Simulation summary

compound & symmetry & system & theory & remark & result \\
\hline
trigonal ordered Na$_{0.5}$Li$_{0.5}$S & P3m1 & - & PBEsol & - & volume 19 Å³ per atom \\
orthorhombic ordered Ga$_{0.75}$Al$_{0.25}$P & Amm2 & - & PBE+D3 & doubtful: the cell isn't fully relaxed & computed smallest direct gap 1.653 eV \\
orthorhombic HfNb$_2$VO$_8$ & Cmmm & +1.6% uniaxial strain along [001], other dimensions held & PBEsol & - & net moment 0.2 μB per atom \\
orthorhombic Hf2TiRuN4 & Pmmm & - & PET-OMat-S (machine-learned potential) & - & bulk modulus 251 GPa \\
orthorhombic H$_2$MnFeO$_4$ & Pmc2$_1$ & at 6 GPa & PBEsol & - & volume 8 Å³ per atom \\
trigonal PbGe$_2$SeTe$_2$ & P3m1 & - & PBEsol & - & energy of formation -0.2 eV per atom \\
trigonal PdNi$_6$Cu$_2$Sn$_3$ & P-3m1 & at 6 GPa & PBEsol & - & density of states within about 0.4 eV of the Fermi level 0.539 states/eV per atom \\
trigonal CaCd$_2$P$_2$ & P-3m1 & at 6 GPa & r2SCAN & - & hole mass (harmonic mean over directions) 0.218 m_e \\